First-principles data

We ran HSE06 + SOC on n-type carriers in ZrSn$_2$O$_6$ (P$\bar{3}$1m, #162) and found that its absolute Seebeck coefficient S(T = 900 K) at doping level N = 1e+18 cm⁻³ is -561 μV K⁻¹, its absolute Seebeck coefficient S(T = 900 K) at doping level N = 1e+19 cm⁻³ is -367 μV K⁻¹, its absolute Seebeck coefficient S(T = 900 K) at doping level N = 1e+20 cm⁻³ is -207 μV K⁻¹ and its absolute Seebeck coefficient S(T = 900 K) at doping level N = 1e+21 cm⁻³ is -144 μV K⁻¹.
When n-type carriers in Mg$_2$ZnP$_2$ (P3m1, #156) is calculated with HSE06 + SOC, the absolute Seebeck coefficient S(T = 900 K) at doping level N = 1e+18 cm⁻³ is -647 μV K⁻¹, the absolute Seebeck coefficient S(T = 900 K) at doping level N = 1e+19 cm⁻³ is -449 μV K⁻¹, the absolute Seebeck coefficient S(T = 900 K) at doping level N = 1e+20 cm⁻³ is -259 μV K⁻¹ and the absolute Seebeck coefficient S(T = 900 K) at doping level N = 1e+21 cm⁻³ is -108 μV K⁻¹.
We ran r2SCAN + SOC on n-type carriers in AsSe$_2$ (C2/m, #12) (remark: The undoped crystal's own electrons and holes change the coefficient by 10 μV/K or more up to 10¹⁹ per cm³ at 900 K, and the second set's often at heavier doping and lower temperature too. Those values hang on the gap, and on giving electrons and holes the same relaxation time. r2SCAN usually makes a gap too narrow. HSE06 gives these bands a gap of 1.08 eV) and found that its absolute Seebeck coefficient S(T = 900 K) at doping level N = 1e+18 cm⁻³ is -212 μV K⁻¹, its absolute Seebeck coefficient S(T = 900 K) at doping level N = 1e+19 cm⁻³ is -369 μV K⁻¹, its absolute Seebeck coefficient S(T = 900 K) at doping level N = 1e+20 cm⁻³ is -207 μV K⁻¹ and its absolute Seebeck coefficient S(T = 900 K) at doping level N = 1e+21 cm⁻³ is -95 μV K⁻¹.
We ran r2SCAN + SOC on electrons in MgZnO2 (Pna21) and found that its absolute Seebeck coefficient S(T = 900 K) at doping level N = 1e+18 cm⁻³ is -489 μV K⁻¹, its absolute Seebeck coefficient S(T = 900 K) at doping level N = 1e+19 cm⁻³ is -294 μV K⁻¹ and its absolute Seebeck coefficient S(T = 900 K) at doping level N = 1e+20 cm⁻³ is -122 μV K⁻¹.
We ran r2SCAN + SOC on hole-type charge carriers in magnesium acetylide (P4$_2$/mnm, #136) and found that its absolute Seebeck coefficient S(T = 900 K) at doping level N = 1e+18 cm⁻³ is 855 μV K⁻¹, its absolute Seebeck coefficient S(T = 900 K) at doping level N = 1e+19 cm⁻³ is 657 μV K⁻¹, its absolute Seebeck coefficient S(T = 900 K) at doping level N = 1e+20 cm⁻³ is 459 μV K⁻¹ and its absolute Seebeck coefficient S(T = 900 K) at doping level N = 1e+21 cm⁻³ is 264 μV K⁻¹.
When n-type carriers in SrCaS$_2$ (R$\bar{3}$m, #166) is calculated with HSE06 + SOC, the absolute Seebeck coefficient S(T = 900 K) at doping level N = 1e+18 cm⁻³ is -637 μV K⁻¹, the absolute Seebeck coefficient S(T = 900 K) at doping level N = 1e+19 cm⁻³ is -439 μV K⁻¹, the absolute Seebeck coefficient S(T = 900 K) at doping level N = 1e+20 cm⁻³ is -246 μV K⁻¹ and the absolute Seebeck coefficient S(T = 900 K) at doping level N = 1e+21 cm⁻³ is -89 μV K⁻¹.
When n-type carriers in BaBi$_6$O$_4$(PO$_4$)$_4$ (P$\bar{1}$, #2) is calculated with r2SCAN + SOC, the absolute Seebeck coefficient S(T = 900 K) at doping level N = 1e+18 cm⁻³ is -754 μV K⁻¹, the absolute Seebeck coefficient S(T = 900 K) at doping level N = 1e+19 cm⁻³ is -556 μV K⁻¹, the absolute Seebeck coefficient S(T = 900 K) at doping level N = 1e+20 cm⁻³ is -356 μV K⁻¹ and the absolute Seebeck coefficient S(T = 900 K) at doping level N = 1e+21 cm⁻³ is -153 μV K⁻¹.
When n-type carriers in C$_4$H$_{14}$Li$_2$O$_{12}$P$_4$ (C2/c, #15) is calculated with HSE06 + SOC, the absolute Seebeck coefficient S(T = 900 K) at doping level N = 1e+18 cm⁻³ is -594 μV K⁻¹, the absolute Seebeck coefficient S(T = 900 K) at doping level N = 1e+19 cm⁻³ is -397 μV K⁻¹, the absolute Seebeck coefficient S(T = 900 K) at doping level N = 1e+20 cm⁻³ is -207 μV K⁻¹ and the absolute Seebeck coefficient S(T = 900 K) at doping level N = 1e+21 cm⁻³ is -53 μV K⁻¹.
When electrons in Ag2Al2GeO6 (C2/m) is calculated with r2SCAN + SOC, the absolute Seebeck coefficient S(T = 900 K) at doping level N = 1e+18 cm⁻³ is -568 μV K⁻¹, the absolute Seebeck coefficient S(T = 900 K) at doping level N = 1e+19 cm⁻³ is -371 μV K⁻¹ and the absolute Seebeck coefficient S(T = 900 K) at doping level N = 1e+20 cm⁻³ is -185 μV K⁻¹.
We ran r2SCAN + SOC on hole-type charge carriers in Na$_3$AlAs$_2$ (Ibam, #72) and found that its absolute Seebeck coefficient S(T = 900 K) at doping level N = 1e+18 cm⁻³ is 774 μV K⁻¹, its absolute Seebeck coefficient S(T = 900 K) at doping level N = 1e+19 cm⁻³ is 577 μV K⁻¹, its absolute Seebeck coefficient S(T = 900 K) at doping level N = 1e+20 cm⁻³ is 378 μV K⁻¹ and its absolute Seebeck coefficient S(T = 900 K) at doping level N = 1e+21 cm⁻³ is 180 μV K⁻¹.
We ran HSE06 + SOC on hole-type charge carriers in CuSi$_2$P$_3$ (Cc, #9) and found that its absolute Seebeck coefficient S(T = 900 K) at doping level N = 1e+18 cm⁻³ is 523 μV K⁻¹, its absolute Seebeck coefficient S(T = 900 K) at doping level N = 1e+19 cm⁻³ is 463 μV K⁻¹, its absolute Seebeck coefficient S(T = 900 K) at doping level N = 1e+20 cm⁻³ is 268 μV K⁻¹ and its absolute Seebeck coefficient S(T = 900 K) at doping level N = 1e+21 cm⁻³ is 90 μV K⁻¹.
We ran r2SCAN + SOC on electrons in ZrS3 (P21/m) and found that its absolute Seebeck coefficient S(T = 900 K) at doping level N = 1e+18 cm⁻³ is -660 μV K⁻¹, its absolute Seebeck coefficient S(T = 900 K) at doping level N = 1e+19 cm⁻³ is -463 μV K⁻¹, its absolute Seebeck coefficient S(T = 900 K) at doping level N = 1e+20 cm⁻³ is -269 μV K⁻¹ and its absolute Seebeck coefficient S(T = 900 K) at doping level N = 1e+21 cm⁻³ is -124 μV K⁻¹.
When n-type carriers in BiB$_4$O$_6$(OH)$_3$ (P$\bar{1}$, #2) is calculated with r2SCAN + SOC (remark: The electrons are so heavy that they may hop rather than move in bands, which the calculation assumes), the absolute Seebeck coefficient S(T = 900 K) at doping level N = 1e+18 cm⁻³ is -755 μV K⁻¹, the absolute Seebeck coefficient S(T = 900 K) at doping level N = 1e+19 cm⁻³ is -557 μV K⁻¹, the absolute Seebeck coefficient S(T = 900 K) at doping level N = 1e+20 cm⁻³ is -358 μV K⁻¹ and the absolute Seebeck coefficient S(T = 900 K) at doping level N = 1e+21 cm⁻³ is -154 μV K⁻¹.
We ran HSE06 + SOC on hole-type charge carriers in double perovskite Cs$_2$KScCl$_6$ and found that its absolute Seebeck coefficient S(T = 900 K) at doping level N = 1e+18 cm⁻³ is 831 μV K⁻¹, its absolute Seebeck coefficient S(T = 900 K) at doping level N = 1e+19 cm⁻³ is 632 μV K⁻¹, its absolute Seebeck coefficient S(T = 900 K) at doping level N = 1e+20 cm⁻³ is 434 μV K⁻¹ and its absolute Seebeck coefficient S(T = 900 K) at doping level N = 1e+21 cm⁻³ is 236 μV K⁻¹.
When hole-type charge carriers in Mg$_2$OsH$_6$ (Fm$\bar{3}$m, #225) is calculated with r2SCAN + SOC (remark: The holes are so heavy that they may hop rather than move in bands, which the calculation assumes), the absolute Seebeck coefficient S(T = 900 K) at doping level N = 1e+18 cm⁻³ is 891 μV K⁻¹, the absolute Seebeck coefficient S(T = 900 K) at doping level N = 1e+19 cm⁻³ is 693 μV K⁻¹, the absolute Seebeck coefficient S(T = 900 K) at doping level N = 1e+20 cm⁻³ is 495 μV K⁻¹ and the absolute Seebeck coefficient S(T = 900 K) at doping level N = 1e+21 cm⁻³ is 296 μV K⁻¹.
We ran HSE06 + SOC on holes in NaPO3NH3 (P63) (remark: The holes are so heavy that they may hop rather than move in bands, which the calculation assumes) and found that its absolute Seebeck coefficient S(T = 900 K) at doping level N = 1e+18 cm⁻³ is 849 μV K⁻¹, its absolute Seebeck coefficient S(T = 900 K) at doping level N = 1e+19 cm⁻³ is 651 μV K⁻¹, its absolute Seebeck coefficient S(T = 900 K) at doping level N = 1e+20 cm⁻³ is 452 μV K⁻¹ and its absolute Seebeck coefficient S(T = 900 K) at doping level N = 1e+21 cm⁻³ is 251 μV K⁻¹.